DFT results

We ran LDA on the perovskite phase of SrTiO3 ((001)-oriented film under -1% biaxial strain, space group I4cm, pseudocubic setting with a ≤ b) (remark: the same calculation in r2SCAN+rVV10 missed its lab check; functionals disagree on how polar it is; the cell is polar, so this may be a frozen ferroelectric's response; r2SCAN+rVV10 missed a lab check of how strain shifts anatase's soft mode; omits the quantum motion that keeps real SrTiO3 non-polar) and found that its a-axis soft-mode frequency is 113 cm-1, its frequency of the soft mode polarized along b is 112 cm-1, its soft-mode frequency (E ∥ c) is 61 cm-1, its fraction of the a-axis ionic permittivity due to the soft mode is 0.95, its soft-mode share of the b-axis lattice permittivity is 0.96 and its Δε_soft/ε_ion along c is 1.
We ran r2SCAN+rVV10 on the perovskite phase of BaSnO3 ((001)-oriented film under -2% biaxial strain, space group I4/mcm, pseudocubic setting with a ≤ b) (remark: this method missed its lab check; r2SCAN+rVV10 missed a lab check of how strain shifts anatase's soft mode) and found that its a-axis soft-mode frequency is 144 cm-1, its frequency of the soft mode polarized along b is 144 cm-1, its soft-mode frequency (E ∥ c) is 145 cm-1, its fraction of the a-axis ionic permittivity due to the soft mode is 0.27, its soft-mode share of the b-axis lattice permittivity is 0.27 and its Δε_soft/ε_ion along c is 0.23.